Simulation summary

DFT-PBEsol gives a two-dimensional (2D) nanosheet of InSnSe₃ an E_vac − E_VBM of 5.72 eV.
DFT-PBEsol predicts that rhombohedral ordered Ga₀.₇₅Al₀.₂₅P₀.₇₅Sb₀.₂₅ (11-20) (space group R3m, #160) (t_film = 7.9 Å) has an E_vac − E_VBM of 5.09 eV.
r2SCAN+D3(BJ)+SOC gives trigonal Cs₂KI₃ (11-20) (space group P-3m1, #164) (t_film = 10.5 Å) an E_vac − E_VBM of 5.23 eV.
DFT (LDA) gives a neutral missing Te atom (v_Te) (site 2 of 3) in a sheet of Sb₆STe₈ (30 atoms per supercell) (remark: doubtful) an E_vac − E_VBM of 5.18 eV.